Simulation summary

Cs2K4IBr5 (space group Cmmm) was studied in DFT (r2SCAN), where its average bond length from I to its 6 closest atoms equals 3.556 Å.